At the r2SCAN meta-GGA level, an O atom (bonded to 1 Ga and 2 Zn; 3.41 Å from the defect) at an O vacancy holding two H (charge +2; as one H on metal and a hydroxyl; the missing O was bonded to 2 Ga and 1 Zn; nearest metals Zn at 1.7 Å, Ga at 1.8 Å, Ga at 3.0 Å, Ga at 3.1 Å and Ga at 3.6 Å) in amorphous gallium zinc oxide with an atomic Ga:Zn ratio of 1:1 (remark: not checked against measurements; a learned potential made the glass; includes a lasting rearrangement of the glass; without the cell's charged background, about 0.2 eV higher per unit of positive charge; with the core hole its sign may differ) shows an initial-state O 1s core-level binding energy shift relative to the O average in the defect-free film of -0.37 eV and a ΔEB(O 1s, initial state) with respect to the same site in the defect-free cell of 0.24 eV.